Calculated properties

the reaction Mo(C2H5)Cl3* → Mo(C2H4)Cl3* + H* on Mo(110)
functional: rev-vdW-DF2
length of the breaking C-H bond in the transition state: 1.53 Å
modulus of the imaginary harmonic frequency of the transition structure on a rigid slab: 963 cm^-1
total net Bader charge of the adsorbed species in the TS geometry: -1.78 e
ZPE correction to the forward barrier: -0.19 eV

step from cyclo[C(CH(CH₃)₂)CH(O)CHC(CH₃)CHCH]* and O* (initial state) to cyclo[C(CH(CH₃)₂)CH(O)CHC(CH₂)CHCH]* and OH* (final state) on the Ru(0001) facet
functional: rev-vdW-DF2
length of the breaking C-H bond in the transition state: 1.38 Å
transition-state H–O distance for the bond being formed: 1.37 Å
modulus of the imaginary harmonic frequency of the transition structure on a rigid slab: 1374 cm^-1
total net Bader charge of the adsorbed species in the TS geometry: -1.52 e
ZPE correction to the forward barrier: -0.13 eV

CCH₂CH₂C* + O* → CCH₂CHC* + OH* on Ir(111)
functional: rev-vdW-DF2
length of the breaking C-H bond in the transition state: 1.39 Å
transition-state H–O distance for the bond being formed: 1.32 Å
modulus of the imaginary harmonic frequency of the transition structure on a rigid slab: 1576 cm^-1
total net Bader charge of the adsorbed species in the TS geometry: -1.11 e
ZPE correction to the forward barrier: -0.15 eV

reaction Rh(chd)* + O* → Rh(cyclo[CH2CHCHCHCHCH])* + OH* on Rh(111), chd: 1,3-cyclohexadiene
functional: rev-vdW-DF2
length of the breaking C-H bond in the transition state: 1.40 Å
transition-state H–O distance for the bond being formed: 1.20 Å
modulus of the imaginary harmonic frequency of the transition structure on a rigid slab: 1356 cm^-1
total net Bader charge of the adsorbed species in the TS geometry: -0.36 e
ZPE correction to the forward barrier: -0.18 eV

reaction CH* → C* + H* on Mo/Si-terminated tetragonal MoSi2(110)
functional: rev-vdW-DF2
length of the breaking C-H bond in the transition state: 1.73 Å
modulus of the imaginary harmonic frequency of the transition structure on a rigid slab: 1043 cm^-1
total net Bader charge of the adsorbed species in the TS geometry: -2.08 e
ZPE correction to the forward barrier: -0.16 eV